Computed values

Co4GeSi3 [R3], (0001)-plane biaxial strain: -2.25%, cell clamped out of plane; PBE; energy relative to the unstrained cell: 18.98 meV/atom; mean in-plane stress, positive in tension: -12.30 GPa